amorphous SiO<sub>2</sub> surface with an OH density of 4.1 nm⁻², reaction O-H* + HfCp(NMe2)3 → O-Hf(C5H5)(NMe2)2* + HNMe2 (HfCp(NMe2)3 = (cyclopentadienyl)tris(dimethylamido)hafnium) at a full inhibitor layer of 1,2,4-triazole (bound by triazole + OH* → C2H2N3* + H2O; 3.4 per nm²), less one molecule per cell,, lateral cell area: 1.45 nm²; ωB97M-V//r2SCAN+rVV10 (remark: not checked against measurements; from a constrained structure, not a true saddle; one patch of a glass that a learned potential made; the slab has a lower form); transition-state energy relative to the separated reactants -0.83 eV; activation barrier from the adsorbed state 0.21 eV; ΔE<sub>TS</sub>, inhibited minus uninhibited surface, each at its best site 0.88 eV